Calculated properties

When P63/mmc Hf(0001) on P-3m1 BaMg2Sb2(0001) is calculated with r2SCAN+rVV10 (remark: this method failed a lab check: work of separation), the work of separation is 1.70 J m-2.